First-principles data

dried amorphous SiO2, with strained, exposed Si and 1.4 free OH per nm², reaction Ru(EtCp)2 → RuC14H17* + H* (Ru(EtCp)2 = bis(ethylcyclopentadienyl)ruthenium) at a full inhibitor layer of butanethiol (bound by BuSH → C4H9S* + H*; 0.7 per nm²), 1.45 nm² cell by optB88-vdW//r2SCAN+rVV10 (remark: not checked against measurements; from a constrained structure, not a true saddle; one patch of a glass that a learned potential made; the slab has a lower form) → E_TS − E(separated reactants) 0.90 eV, activation barrier from the adsorbed state 2.04 eV
a-HfO2 with a surface OH coverage of 6.7 per nm², reaction O-H* + HfCl4 → O-HfCl3* + HCl at a full inhibitor layer of phenylphosphonic acid (bound by PhPO3H2 + OH* → PC6H5O3* + H* + H2O; 3.3 per nm²), A = 1.19 nm² per cell by r2SCAN+rVV10 (remark: an unconfirmed saddle; one patch of a glass that a learned potential made) → QTAIM charge of the reacting O atom at the transition state -1.34 e, QTAIM charge of the reacting H atom at the transition state 0.44 e, QTAIM charge of the reacting Hf atom at the transition state 2.59 e, QTAIM charge of the reacting Cl atom at the transition state -0.51 e
W(110), with half a layer of O in threefold hollows (2×1), reaction Ru(EtCp)2 → C14H17Ru* + H* (by C-H scission, with the H going to the surface's O; Ru(EtCp)2 = bis(ethylcyclopentadienyl)ruthenium), 1.13 nm² cell by r2SCAN+rVV10 → d_TS(H–O) of the bond formed in the reaction 1.87 angstrom, d_TS(C–H) of the bond cleaved in the reaction 1.70 angstrom, lower limit of the transition-state imaginary frequency 335 cm^-1
Ru(10-10) (clean surface), full inhibitor layer of (dimethylamino)trimethylsilane (bound by SiMe3(NMe2) → SiC5H14N* + ½ H2), 0.92 nm² supercell, coverage of 2.2 molecules/nm² by r2SCAN+rVV10 → widest opening diameter with the most weakly bound molecule removed 4.4 angstrom, fractional surface coverage by the molecules' van der Waals spheres 0.79, diameter of the largest pinhole in the layer 3.9 angstrom, mean height of the topmost atoms of the molecules above the surface 5.8 angstrom
bare Mo(110), reaction [C8H18O3P]* + MoO2Cl2 → Cl* + [C8H18O3P]MoO2Cl* at a full inhibitor layer of octylphosphonic acid (bound by OctPO3H2 → PC8H18O3* + ½ H2; 5.9 per nm²), 1.54 nm² cell, gas at 10 Pa by transition-state theory on rev-vdW-DF2//r2SCAN+rVV10 (remark: not checked against measurements; a structure isn't fully relaxed; from a constrained structure, not a true saddle; its electronic state is in doubt; with estimated vibrations) → common logarithm of the forward reaction rate coefficient (per second, from the adsorbed state) at 400 °C -25.1
clean (100)-oriented TiN surface, tricarbonyl(trimethylenemethane)ruthenium adsorbed on a full inhibitor layer of phenol (bound by phenol → C6H5O* + ½ H2; 5.6 per nm²), A = 1.78 nm² per cell by r2SCAN+rVV10 (remark: not checked against measurements) → adsorption energy for molecular (undissociated) adsorption, negative if favourable -0.41 eV
bare Cu(111), reaction SiH3(NSi2H6) → SiH3* + NSi2H6* at a full inhibitor layer of aniline (bound by aniline → C6H6N* + ½ H2; 5.4 per nm²), less one molecule per cell,, 1.48 nm² cell by optB88-vdW//r2SCAN+rVV10 (remark: not checked against measurements; the inhibitors move aside, over an unknown barrier) → E_TS − E(separated reactants) 0.99 eV, activation barrier from the adsorbed state 1.50 eV, inhibitor-induced shift in transition-state energy (inhibited minus uninhibited surface, each at its best site) 0.42 eV
4H-SiC(0001):H (one Si–H bond per topmost Si), reaction Si-H* + Ru(tmm)(CO)3 → Si-Ru(CO)3(tmm·H)* (Ru(tmm)(CO)3 = tricarbonyl(trimethylenemethane)ruthenium), A = 0.98 nm² per cell by r2SCAN+rVV10 (remark: this method missed its lab check on barriers; on the hexagonally stacked one of this polytype's two terraces) → activation barrier from the adsorbed state 2.13 eV, E_TS − E(separated reactants) 1.80 eV
bare Co(0001), reaction [C2H3O2]* + CoCp2 → C5H5* + [C2H3O2]Co(C5H5)* (CoCp2 = bis(cyclopentadienyl)cobalt) at a full inhibitor layer of acetic acid (bound by AcOH → C2H3O2* + ½ H2; 6.8 per nm²), 1.47 nm² cell by optB88-vdW//r2SCAN+rVV10 (remark: not checked against measurements; a structure isn't fully relaxed; from a constrained structure, not a true saddle; its electronic state is in doubt) → activation barrier from the adsorbed state 3.76 eV